When In2Al3As2Sb3 (R3m) (-4.5% biaxial strain in the (0001) plane) is calculated with r²SCAN, the E_strained − E_unstrained is 49.23 meV atom⁻¹ and the average in-plane normal stress (+ tensile, − compressive) is -6.398 GPa.